First-principles data

Calculations on B_Si at the coincidence-site-lattice interface between Si-terminated NiSi2(111) and O-terminated α-quartz SiO2(0001) (most stable site, one solute atom per 0.88 nm², matched at 7:4 surface cells, rotated by 19.1°, SiO2 strained by 2.4% and 2.4%) with r²SCAN (remark: an idealized interface, with no sites tried inside the SiO2; the partner has distorted) yield a shortest B-Si distance from the solute of 2.08 Å, a shortest B-Ni distance from the solute of 2.26 Å, a B solute charge from Bader analysis of -1.23 e and a site volume of the B solute from Voronoi tessellation of 13.0 Å3.